PBEsol gives neutral indium on the sodium site (In_Na) in NaCd2InS4 (I-42m, #121) (32 atoms per supercell, pure elements as reference) a defect formation enthalpy ΔHf of 2.37 eV. r2SCAN+D3(BJ)-ATM predicts that a neutral magnesium vacancy (Vac_Mg) (site 1 of 3) in CaMg6VO8 (P4/mmm, #123) (32 atoms per supercell, pure elements as reference) (remark: doubtful: the run may have ended in a false, metastable or unconverged electronic or spin state) has a defect formation enthalpy ΔHf of 5.23 eV. r2SCAN predicts that a neutral aluminum interstitial (Al_i) in GaAlNP (Pmn2_1, #31) (32 atoms per supercell, pure elements as reference) (remark: doubtful: it includes the strain energy of another functional's geometry) has a defect formation enthalpy ΔHf of 3.08 eV. PET-OMat-S (machine-learned potential) gives neutral calcium on the copper site (Ca_Cu) (site 1 of 3) in Ca2Cu4GaSi3 (P-4m2, #115) (30 atoms per supercell, pure elements as reference) a defect formation enthalpy ΔHf of 1.86 eV.